Simulation summary

## ZrFeAs (space group P-62m), compare: mixture
PBEsol against the same mixture results
E(compound) − E(competing-phase mixture) in PBEsol: -1 meV atom⁻¹

## NV⁻ center in 3C-SiC with three side Ge atoms under (−2, −2, +2)% strain
r2SCAN with broken-symmetry determinants results
singlet–triplet gap (ES − ET): 0.23 eV

## hexagonal Y2B2Cl (space group P-6m2), face: (0 0 1)
PET-OMat, on slabs that it relaxed and DFT didn't results
area-weighted surface energy ⟨γ⟩ from the Wulff construction (MLIP-relaxed slabs, no DFT relaxation): 0.32 J m⁻²
fraction of the equilibrium crystal shape covered by its dominant {hkl} family, from slabs relaxed only with a machine-learning potential: 75 %
flatness of the equilibrium crystal shape from slabs relaxed only with a machine-learned interatomic potential: 6.07
elongation ratio of the Wulff construction (ML-potential-relaxed slabs, no DFT relaxation): 1
Wulff shape sphericity from slabs relaxed only with a machine-learned potential: 0.58
percentage of {001} faces in the equilibrium morphology by area, from slabs optimized solely with a machine-learning force field: 75 %

## GaSe containing 10^17.5 P atoms/cm³, grown at 900 °C and anion richness 1 (0 = anion-poor, 1 = anion-rich)
Our DFT code (r2SCAN) results
log₁₀ of the hole density in cm⁻³: 16.62
log10(compensating charge concentration [cm^-3]): 14.09
supersaturation expressed as a chemical potential difference: -0.246 eV

## tetragonal Th2SbO2 (space group I4/mmm), (001) surface plane
r2SCAN results
E_vac − EF: 4.60 eV

## rhombohedral LaCo3 (space group R-3m)
r2SCAN results
enthalpy of formation: 0.24 eV atom⁻¹

## fluorite-type RhH2, (331) surface plane
r2SCAN+rVV10 results
surface energy: 1.29 J m⁻²

## tetragonal Ti2RhGa8 (space group P4/mmm)
r2SCAN results
volume per atom: 15.7 Å³ per atom

## Au3Pd on Pd on Pt(111) at a strain of +1.5%, a temperature of 400 °C and a pressure of 10000 Pa
VASP (RPBE) results
E_exch with layer 2 (minimum): 0.27 eV
E_act for O + H: 0.80 eV
activation barrier for OH + H: 0.41 eV
log10(cleaning time/s): -1.22

## calcite-type ScBO3 (space group R-3c)
r2SCAN results
ε∞ (r2SCAN): 3.63

## hexagonal Eu2Ir2I (space group P-6m2)
r2SCAN results
enthalpy of formation: -1.00 eV atom⁻¹

## GaAs containing 10^20 Be atoms/cm³, grown at 900 °C and anion richness 0.65 (0 = anion-poor, 1 = anion-rich)
HSE (33% exact exchange) defect energies in mass action results
log₁₀ of the hole density in cm⁻³: 20.00
supersaturation expressed as a chemical potential difference: -0.00591 eV